formula	case	method	remark	energy change on moving the solute from its most stable site in bulk Mo to this site (negative if bound) [eV]
interstitial C at the asymmetric 61.9° grain boundary (1 -5 5)/(-7 -1 1) (Σ17) in bcc Mo	site ranked 7 of 64 from the most stable by a learned potential, 0.71 solute atoms per nm²	DFT (PBEsol)	not checked against measurements	-1.63